[r2SCAN+rVV10] initially bare tetragonal SrTiO3(001), TiO2-ended, after replacing 9.9 O per nm² by 2 F each, 1.21 nm² cell (remark: a rebuilt layer, which a real surface needn't reach; the slab may be too thin): highest occupied level of the slab's upper half (relative to vacuum) = -7.54 eV, lowest unoccupied level of the slab's upper half (relative to vacuum) = -4.66 eV